DFT results

- baddeleyite-type hafnium oxide, (Vac_O + Vac_Hf) complex, O site with Hf coordination number 3 and average bond distance 2.08 Å, supercell moment 2 μB for charge +2, 1 μB for charge +1: DD-r²SCAN (remark: the host also self-traps holes; from an extrapolated curve; such barriers missed their lab check, and real ones can be far lower) ΔE_b for hole capture, q = +1 (classical, from potential energy curves along the configuration coordinate) 0.01 eV, Marcus activation energy for hole capture by the defect in charge state +1 0.02 eV
- rhombohedral lanthanum aluminate (#167), Sc_Al, μ_tot(q = +1) = 1 μB, μ_tot(q = 0) = 0 μB: DD-r²SCAN (remark: from an extrapolated curve; such barriers missed their lab check, and real ones can be far lower) ΔE_b for hole capture, q = 0 (classical, from potential energy curves along the configuration coordinate) 0.06 eV, Marcus activation energy for hole capture by the defect in charge state 0 0.08 eV
- beta-silicon nitride, (Vac_N + C_Si) complex, N site, CN = 3 (Si), d_avg = 1.74 Å, M = 0 μB (q = -1), 1 μB (q = -2), metastable at q = -2: HISS (remark: such barriers missed their lab check, and real ones can be far lower) classical barrier to electron trapping by the defect in charge state -1, from configuration-coordinate curves 0.05 eV, Marcus electron-capture barrier, q = -1 0.06 eV
- alpha-quartz SiO2 (P3221), F on O's site next to Hf on Si's site, net spin 1 μB at charge 0 and 0 μB at charge -1, in a metastable form at charge 0: HISS (remark: one charge is never the lowest (negative U); it has rearranged away from the named sites; one vibration describes it poorly; such barriers missed their lab check, and real ones can be far lower) classical barrier to electron trapping by the defect in charge state 0, from configuration-coordinate curves 0.11 eV, Marcus electron-capture barrier, q = 0 0.13 eV
- rutile germanium dioxide (#136), Rh_Ge, μ_tot(q = 0) = 1 μB, μ_tot(q = -1) = 0 μB: DD-r²SCAN (remark: such barriers missed their lab check, and real ones can be far lower) classical barrier to electron trapping by the defect in charge state 0, from configuration-coordinate curves 1.04 eV, Marcus electron-capture barrier, q = 0 1.08 eV, ΔE_b for hole capture, q = -1 (classical, from potential energy curves along the configuration coordinate) 0.94 eV, Marcus activation energy for hole capture by the defect in charge state -1 0.88 eV
- boron nitride (#216), Mg_B, μ_tot(q = +1) = 2 μB, μ_tot(q = 0) = 1 μB: DD-r²SCAN (remark: the carrier changes its orbital on the way; from an extrapolated curve; such barriers missed their lab check, and real ones can be far lower) ΔE_b for hole capture, q = 0 (classical, from potential energy curves along the configuration coordinate) 0.00 eV, Marcus activation energy for hole capture by the defect in charge state 0 0.00 eV
- monoclinic ZrO2 (P21/c), Au on Zr's site, net spin 0 μB at charge -1 and 1 μB at charge -2: r²SCAN (remark: from an extrapolated curve; such barriers missed their lab check, and real ones can be far lower) classical barrier to electron trapping by the defect in charge state -1, from configuration-coordinate curves 0.03 eV
- β-Ga2O3 (C2/m), C on O's site next to a vacancy of O, on the O site with 3 Ga neighbours at a mean 1.91 Å and the O site with 4 Ga neighbours at a mean 2.01 Å, net spin 1 μB at charge +1 and 0 μB at charge 0, in a metastable form at charge 0: HSE06 (remark: one charge is never the lowest (negative U); the host also self-traps holes; such barriers missed their lab check, and real ones can be far lower) ΔE_b for hole capture, q = 0 (classical, from potential energy curves along the configuration coordinate) 0.80 eV, Marcus activation energy for hole capture by the defect in charge state 0 1.14 eV